DFT results

r2SCAN+rVV10 run on Cs2MnSe2 in Ibam, #72 finished: 5p orbital population per Cs atom (occupied states) = 6.0, normalized first moment of the occupied Cs 5p projected density of states about the VBM = -8.63 eV, 3d orbital population per Mn atom (occupied states) = 5.4, normalized first moment of the occupied Mn 3d projected density of states about the VBM = -2.28 eV, 4p orbital population per Se atom (occupied states) = 5.2, normalized first moment of the occupied Se 4p projected density of states about the VBM = -1.64 eV
r2SCAN+U run on Co2P2O7·2H2O in P21/c, #14 finished: 2p orbital population per O atom (occupied states) = 5.1, normalized first moment of the occupied O 2p projected density of states about the VBM = -3.92 eV